Simulation summary

r2SCAN gives ScCuAu2 (Pmmn) a K0 of 130 GPa.